Calculations on the (110) surface of gamma-TiAl (space group P4/mmm) (6.0 Å film) with LDA (remark: doubtful: it includes the strain energy of another functional's geometry) yield an E_surf of 2.01 J/m2.
Calculations on the (001) ordered Ge₀.₅Si₀.₅O₂ surface (space group P2₁, no. 4) (7.0 Å thick film) with r2SCAN yield an E_surf of 1.74 J/m2.